Computed values

Compound  Symmetry  Functional  Remark  Result
tetragonal ordered PdAl$_{0.5}$Ga$_{0.5}$  P4/mmm  PET-OMat-S (machine-learned potential)  without LO-TO splitting  highest phonon wavenumber at q = 0 (without LO–TO splitting) 233 cm^-1
orthorhombic YLuCo$_2$C$_2$  Fmmm  HSE06  -  mean density of states in a window of roughly ±0.4 eV centred on E$_F$ 0.312 states/eV per atom; spin polarisation in the vicinity of the Fermi level -31.58 %; largest atomic spin magnetic moment 2.016 Bohr magnetons